strontium silicofluoride (space group R-3m)
functional: HSE
calculated lowest direct bandgap: 9.93 eV
density ρ: 4.00 g cm⁻³
energy above the lowest-energy combination of other phases: 9 meV atom⁻¹

AuXeF5 (space group Cm)
functional: r2SCAN+D4
lattice energy: 127.4 kJ/mol

SrIn2Te2Cl2 (space group P3m1)
functional: r²SCAN
high-frequency dielectric constant ε∞ (r2SCAN): 5.54

HgBr (space group I4/mmm)
functional: r2SCAN+rVV10
formation energy from the elements: -0.49 eV/atom
experiment: formation enthalpy = -49.42 kcal/mol for Hg2Br2, or -0.5358 eV/atom (298 K)

AlSi2P5 (space group Cm)
functional: HSE
calculated energy gap: 0.00 eV

Mg3W2B10 (space group C2/m)
functional: GGA-PBE
total magnetic moment per atom: 0.00 Bohr magnetons per atom

MoIrP (space group P-62m)
functional: GGA-PBE
V/N: 14.2 Å³/atom

Rb2Be2O3 (space group Pnma)
functional: r2SCAN+rVV10
V/N: 15.3 Å³/atom

hexagonal perovskite caesium copper trichloride (space group P6_122)
functional: r2SCAN+rVV10
total magnetic moment per atom: 0.00 Bohr magnetons per atom

tetragonal Na3SbS4 (space group P-421c)
functional: an optimally tuned hybrid with spin-orbit coupling
calculated energy gap: 3.92 eV

CeV4Si2N2 (space group Cmmm)
functional: GGA-PBE
shear modulus: 105 GPa
Young's modulus E: 264 GPa

C3Cl6 (space group Cm)
functional: r2SCAN+rVV10
lattice energy: 76.0 kJ/mol

SrPt3Cu2 (space group Cmmm)
functional: r²SCAN
total magnetic moment per atom: 0.00 Bohr magnetons per atom

Rb2OsO4 (space group P-62m)
functional: r²SCAN
site magnetic moment (max.): 0.62 μB
μ0M: 0.00 T
energy by which FM order is favored over the best competing order: -189 meV per magnetic atom

Zr2Fe3Pt (space group R-3m)
functional: GGA-PBE
total magnetic moment per atom: 0.00 Bohr magnetons per atom

Rb2LiWCl6 (space group P-6m2)
functional: r²SCAN
total magnetic moment per atom: 0.00 Bohr magnetons per atom